First-principles data

compound	symmetry	case	method	E_vac − E_F [eV]	experiment
MoNbBN	No. 63	(111)-oriented surface	DFT-r2SCAN	3.75	-
AlMg6Li2	No. 69	(133)-oriented surface	DFT-r2SCAN	3.73	-
ZnNi2Gd2	No. 71	(011)-oriented surface	DFT-r2SCAN	2.83	-
hcp Hf	-	(20-23)-oriented surface	DFT-r2SCAN	3.75	Hf (hcp, P63/mmc): work function = 3.9 eV (photoemission)
Hf2O	No. 162	(11-22)-oriented surface	r2SCAN+rVV10	3.53	-
HgTi11B24	No. 166	(10-11)-oriented surface	DFT-r2SCAN	4.47	-
Tc2MoB	No. 63	(041)-oriented surface	DFT-r2SCAN	4.32	-
L12 InPt3	-	(211)-oriented surface	DFT-r2SCAN	4.85	-